DFT results

At the r2SCAN+U, with HSE06's ε∞ level, monoclinic Mo2CuO7 (P2/c) shows an ε(0) of 10.4.

At the HSEsol level, Mg3CdTe8 (R-3) shows an ε(0) of 13.9.

According to r²SCAN, cubic Na3CN5 (Pm-3m) has an ε(0) of 6.0.

According to r2SCANh, rhombohedral TiPbO3 (R-3) has an ε(0) of 19.3. As measured, TiPbO3 (phase not stated) has a static permittivity of 200 (approximate, ceramic with TiPbO3 main phase).

At the r²SCAN level, orthorhombic SrB2O4 (Pbcn) shows an ε(0) of 6.3.

According to r²SCAN, monoclinic MgCuNaSiS4 (Pc) has an ε(0) of 7.0.

According to r2SCAN+rVV10, rhombohedral InSbS3 (R3m) has an ε(0) of 53.5.

At the r²SCAN level, ScAl2N3 (Cmc21) shows an ε(0) of 11.2.